Calculated properties

[LAK on r2SCAN geometries] amorphous InGaZnO4 cooled from the melt at 270 K/ps, O atom (neighbours Zn at 1.97 Å (which has 4 O), In at 2.18 Å (6 O), In at 2.21 Å (5 O), In at 2.27 Å (4 O); 2.56 Å from the defect) at an O vacancy holding one H (charge 0; as H on metal; the missing O was bonded to 2 In and 1 Ga; nearest metals In at 2.0 Å, Zn at 2.2 Å, Zn at 2.6 Å, Zn at 2.7 Å and Ga at 2.9 Å) (remark: a learned potential made the glass; it may ionize in a larger cell): integrated s spin density within the atom's PAW sphere = 0.015 electrons, p contribution to the atom's net spin in its projector augmented-wave (PAW) sphere = 0.080 electrons